First-principles data

A 2D form of berndtite (tin disulfide) [P-3m1, trigonal] (4 layers) was studied in PBE+D3(BJ), where its energy of cleavage equals 0.34 J/m².

Within DFT (PBE), orthorhombic Ru2CoNi3Al6(010) surface [Cmmm, orthorhombic] (18.7 Å film) is found to have a mean nearest-neighbor separation of 2.486 Å, a slab thickness d between the centres of the outermost atoms of 16.77 Å and a smallest interatomic separation of 2.402 Å.

Within DFT-LDA, monoclinic NiCu2Au [P2/m, monoclinic] is found to have a length of lattice vector a of 4.394 Å, a length of lattice vector b of 2.662 Å, a unit cell dimension c of 8.535 Å and a β angle of the conventional unit cell of 101.3 °.

A neutral Te vacancy in a sheet of SnPtTeSSe2 (36-atom cell) was studied in DFT (PBEsol) (remark: doubtful), where its E_vac − E_CBM equals 4.69 eV.

Within r2SCAN meta-GGA, triclinic GaAlN2 [P1, triclinic] is found to have a length of lattice vector a of 3.146 Å, a length of lattice vector b of 5.095 Å and a unit cell dimension c of 8.314 Å.

A neutral As vacancy (next to 3 Al and 1 In) in rhombohedral InAlPAs [R3m, rhombohedral] (32-atom cell) was studied in r2SCAN+D3(BJ)-ATM, where its maximum atom-resolved spin moment equals 0.066 μ_B.

Within SevenNet-0 (machine-learned potential), tetragonal Pb4Zr2HfSnO12 [I4mm, tetragonal] is found to have an average volume per atom of 14.8 Å³/atom.

Al3InSb4 [P-43m] was studied in revTPSS (remark: doubtful: it includes the strain energy of another functional's geometry), where its alloy formation enthalpy from the F-43m parent compounds InSb and AlSb equals 6.097 meV per atom.

Cu3Au-type La3In(111) surface (8.8 Å film) was studied in DFT (PBEsol) (remark: doubtful: it includes the strain energy of another functional's geometry), where its surface energy equals 0.96 J/m².

Within DFT (PBE), hexagonal AgRu(11-20) surface [P-6m2, hexagonal] (4.0 Å film) is found to have an average DOS within approximately ±0.2 eV of the Fermi level of 1.727 states/eV per atom.

Within PET-OMat-S (machine-learned potential), orthorhombic PbCdSe2 [Pmn21, orthorhombic] is found to have a lowest ω_opt(Γ) (< 0 if imaginary) of 27.33 1/cm.

Within DFT (PBE), a sheet of Ge4S2SeTe [Pm] (2 layers) (remark: doubtful) is found to have an E_vac − E_CBM of 3.62 eV.

monoclinic Al2Ga4As3I3 [Cm, monoclinic] was studied in rVV10, where its average Ga nearest-neighbor distance equals 2.545 Å and its average Al nearest-neighbor distance equals 2.507 Å.

Within DFT (PBE), a neutral O vacancy (site 2 of 3) in WTi3O8 [Cmmm] (24-atom cell, from the pure elements) is found to have an E_f of 5.51 eV.

Within HSE06@PBE, a sheet of InAlS3 [Cm] (1 layer) (remark: doubtful) is found to have an E_vac − E_CBM of 4.91 eV.

A (11-20)-oriented film of aluminum arsenide (about 9 Å thick, with Sb for the outermost As) was studied in DFT (PBEsol), where its average DOS within approximately ±0.2 eV of the Fermi level equals 0.267 states/eV per atom.

Na2LiRh3O6 [C2/m] was studied in r2SCAN meta-GGA, where its average volume per atom equals 10.3 Å³/atom.

Within r2SCAN meta-GGA, ScGaGeSiO7 [P1] is found to have a volumetric mass density of 4.389 g/cm^3, a mean nearest-neighbor separation of 1.741 Å, a length of lattice vector a of 4.803 Å, a length of lattice vector b of 5.181 Å, a unit cell dimension c of 5.306 Å and an average distance from Sc to its 6 nearest neighbors of 2.130 Å.

Within PBEsol+D3(BJ), a Br-on-S substitution (site 2 of 3) in trigonal Sn2S3Se [P3m1, trigonal] (under +1% of biaxial strain in the (0001) plane, 1 in 12) is found to have a calculated maximum gap around the Fermi energy of 0.512 eV and a calculated gap between the highest occupied and lowest unoccupied levels of 0.000 eV.

Within CHGNet 0.3.0+D3(BJ) (machine-learned potential), 1T-HfSe2 [P-3m1] is found to have an average volume per atom of 23.9 Å³/atom.

Within DFT (PBEsol), a neutral Cd-on-Te antisite in tetragonal CdZnTe2 [P-4m2, tetragonal] (32-atom cell) is found to have a calculated maximum gap around the Fermi energy of 0.298 eV and a calculated gap between the highest occupied and lowest unoccupied levels of 0.298 eV.

Within SevenNet-0 (machine-learned potential), Si3GeSn2 [P3m1] is found to have a lowest ω_opt(Γ) (< 0 if imaginary) of 28.54 1/cm.

tetragonal LaB2C2 [P4/mbm, tetragonal] was studied in PBE+D3(BJ), where its average DOS within approximately ±0.4 eV of the Fermi level equals 0.195 states/eV per atom.

Within MS2, zircon-type yttrium arsenate(110) surface [I41/amd, tetragonal] (5.0 Å film) is found to have a calculated direct band gap of 4.031 eV.